Computed values

We ran binary-encounter-Bethe (BEB) theory on G0W0 levels//ωB97X-D3(BJ) on gaseous V(NEtMe) (name: (ethylmethylamido)vanadium) (remark: not checked against measurements) and found that its total ionisation cross section σ$_{ion}$ for 8 eV electrons is 0.470 Å², its total ionisation cross section σ$_{ion}$ for 10 eV electrons is 1.53 Å², its total ionisation cross section σ$_{ion}$ for 12 eV electrons is 2.57 Å², its total ionisation cross section σ$_{ion}$ for 15 eV electrons is 4.50 Å², its total ionisation cross section σ$_{ion}$ for 20 eV electrons is 8.10 Å² and its total ionisation cross section σ$_{ion}$ for 30 eV electrons is 12.9 Å².